## AgSr4 (space group I4/m), (001)-oriented surface, 4.0 Å thin film
HSE06 results
IP: 2.87 eV